crystal, symmetry, method, result
Y2FeGe4, Amm2, r²SCAN, elastic constant (C11) 165 GPa; elastic constant (C12) 38.9 GPa; elastic constant (C13) 65.5 GPa; elastic constant (C22) 163 GPa; elastic constant (C23) 49.9 GPa; elastic constant (C33) 111 GPa
Y7Te, Cmcm, r²SCAN, elastic constant (C44) 28.5 GPa; elastic constant (C55) 38.2 GPa; elastic constant (C66) 31.1 GPa
La2Pd3PtIn2, P3m1, r²SCAN, elastic constant (C11) 152 GPa; elastic constant (C12) 85.9 GPa; elastic constant (C13) 63.6 GPa; elastic constant (C33) 118 GPa; elastic constant (C44) 30.7 GPa; elastic constant (C14) -1.0 GPa
Sc2CoAgC, P4/mmm, r²SCAN, elastic constant (C11) 247 GPa; elastic constant (C12) 40.0 GPa; elastic constant (C13) 58.0 GPa; elastic constant (C33) 332 GPa; elastic constant (C44) 52.7 GPa; elastic constant (C66) 49.1 GPa
BaAl4O7, Pnma, r²SCAN, elastic constant (C44) 37.6 GPa; elastic constant (C55) 56.0 GPa; elastic constant (C66) 39.9 GPa
Ba6IrIn2, P2_1/c, r²SCAN, elastic constant (C11) 22.5 GPa; elastic constant (C12) 12.1 GPa; elastic constant (C13) 12.0 GPa; elastic constant (C22) 18.1 GPa; elastic constant (C23) 11.3 GPa; elastic constant (C33) 25.8 GPa
Sr3Au2In4, C2/m, r²SCAN, elastic constant (C46) -3.3 GPa
YCu3S3, R-3, r²SCAN, elastic constant (C15) -8.3 GPa
SnSi(PO4)2, C2/m, r²SCAN, elastic constant (C46) -16.6 GPa
Pd9Zn2In, P4/mmm, r²SCAN, elastic constant (C11) 188 GPa; elastic constant (C12) 152 GPa; elastic constant (C13) 161 GPa; elastic constant (C33) 180 GPa; elastic constant (C44) 62.1 GPa; elastic constant (C66) 55.4 GPa
NaYbP2S6, P-1, r²SCAN, elastic constant (C45) -0.4 GPa; elastic constant (C46) 0.2 GPa; elastic constant (C56) -2.5 GPa
Ti4Ta2Al3C3, C2/c, r²SCAN, elastic constant (C46) 0.3 GPa